Calculated properties

r²SCANh predicts that NaGdTiGeO6 (space group Pc) has a total magnetic moment per atom of 0.7 μ_B/atom.
hybrid DFT (HSE06) gives Na3MgHP2O8 (space group P-1) a total magnetic moment per atom of 0.0 μ_B/atom.
hybrid DFT (HSE06) predicts that AgCs2PS4 (space group Fddd, No. 70) has a computed bandgap energy of 3.4 eV.
DFT-PBE predicts that PdK2H2 (space group Immm, No. 71) has a total magnetic moment per atom of 0.0 μ_B/atom.
DFT-PBE gives Pt2EuNa2 (space group P-3m1, No. 164) a largest atomic magnetic moment of 6.57 μB, a saturation magnetic polarisation J_s of 0.64 T, a Fermi-level spin polarization magnitude of 84 % and an energy advantage of parallel spin alignment over the best alternative arrangement of 1 meV per magnetic atom.
DFT (r2SCAN) gives CeCdF6 (space group Pmn21) a modulus of elasticity in shear of 35 GPa and a modulus of elasticity of 90 GPa.
DFT-PBE predicts that Ga2TaZr4C3 (space group R3m, No. 160) has a formation enthalpy of -0.7 eV atom⁻¹.
r²SCAN+rVV10 predicts that NdNaTe2 (space group I4_1/amd, No. 141) has a formation enthalpy of -1.6 eV atom⁻¹.
DFT-PBE gives BeCo2B2 (space group Immm, No. 71) a volume of 8 Å3/atom.
DFT-PBE gives Ta3Fe5B2 (space group P4/mbm) (no spin) a volume of 11 Å3/atom.
DFT (r2SCAN) gives Fe2MnSiN4 (space group Pmn2_1, No. 31) a mass per unit volume of 4.74 g/cm³, an E_compound − E_competing phases of 32 meV per atom and a cohesive energy of 5.10 eV atom⁻¹.
DFT (r2SCAN) predicts that RuLiF6 (space group R-3, No. 148) has a volume of 12 Å3/atom.
r²SCAN+rVV10 predicts that YCaKSe3 (space group P2_1/m, No. 11) has a total magnetic moment per atom of 0.0 μ_B/atom.
a study of an altermagnet's splitting in HSE06 (with r²SCAN+U's k-mesh correction) predicts that rutile manganous fluoride (space group P4_2/mnm, No. 136) has an average altermagnetic spin splitting (HSE06) of 0.058 eV.
hybrid DFT (HSE06) gives defect chalcopyrite cadmium indium telluride a computed bandgap energy of 1.7 eV. As measured, CdIn2Te4 (I-4) has a band gap of 1.15 eV (293 K, indirect, unpolarized, optical absorption).
hybrid DFT (HSE06) predicts that FeCuF6 (space group R-3, No. 148) has a volume of 13 Å3/atom.